Simulation summary

[PBE0-D3(BJ)] gas-phase reaction Mg(acac)2(NH2Me) → Mg(acac)2 + MeNH2, acac: acetylacetonato: r(Mg-N), leaving ligand, reactant geometry = 2.185 Å, total Wiberg-Mayer bond order to the leaving ligand = 0.14, relaxed force constant of the bond that breaks = 72 N/m, net Bader charge on the leaving group in the reactant = 0.03 e, De (frozen fragment geometries) = 107 kJ/mol
[PBE0-D3(BJ)] gas-phase reaction Mg(NCO)2 → Mg(NCO) + NCO: r(Mg-N), leaving ligand, reactant geometry = 1.861 Å, total Wiberg-Mayer bond order to the leaving ligand = 0.30, relaxed force constant of the bond that breaks = 291 N/m, net Bader charge on the leaving group in the reactant = -0.88 e, De (frozen fragment geometries) = 456 kJ/mol
[PBE0-D3(BJ)] gas-phase reaction Mg(acnac)2 → Mg(acnac) + acnac, acnac: 4-methylamino-3-penten-2-onato: r(Mg-N), leaving ligand, reactant geometry = 2.045 Å, r(Mg-O), leaving ligand, reactant geometry = 1.925 Å, total Wiberg-Mayer bond order to the leaving ligand = 0.34, net Bader charge on the leaving group in the reactant = -0.87 e, De (frozen fragment geometries) = 537 kJ/mol
[PBE0-D3(BJ)] gas-phase reaction Mg(NH2)2 → Mg(NH2) + NH2: r(Mg-N), leaving ligand, reactant geometry = 1.887 Å, total Wiberg-Mayer bond order to the leaving ligand = 0.43, relaxed force constant of the bond that breaks = 275 N/m, net Bader charge on the leaving group in the reactant = -0.85 e, De (frozen fragment geometries) = 344 kJ/mol